DFT results

Task: estimate the PBEsol result for tetragonal Ta8Al (I4/mmm, tetragonal).
Answer: mean atomic volume 17.5 Å³ per atom

Q: What does r2SCAN give for cubic ZrCoPtZn (F-43m, cubic) (at the lattice parameters of ZrCoNiZn)?
A: The ⟨d_NN⟩ is 2.606 Å and the ⟨d⟩ from the Pt site to its 8 NNs is 2.606 Å.